Computed values

| crystal | symmetry | method | volume [Å³ per atom] |
|---|---|---|---|
| Sr4Mg2SbAs3 | Cm, #8 | WC | 30 |